We ran PET-OMat-S (machine-learned potential) on In4N3As (Pmm2, No. 25) (under 20 GPa) and found that its volume is 16 Å³/atom.

We ran hybrid DFT (HSE06) on TiZrSr2O6 (I4/m, No. 87) and found that its computed smallest direct gap is 4.166 eV.

We ran rigid-ion Morse (force field) on Cu2SrO2 (I4_1/amd, No. 141) (remark: doubtful: it relaxed to a cell whose proportions differ from the given one's by over 8%) and found that its volume is 14 Å³/atom.

We ran PET-MAD-S 1.6 (machine-learned potential) on MoNbAs4 (Cm, No. 8) (+1.2% [010] uniaxial strain) and found that its volume is 18 Å³/atom.